Calculated properties

* BeLi₂S₄Ti in I4̄, No. 82: DFT (r2SCAN) theoretical density 2.15 g cm⁻³
* B₂Ba₂CaO₆ in C2/m, No. 12: AFQMC on cohesion (against r²SCAN) AFQMC correction to the cohesive energy -0.08 eV per atom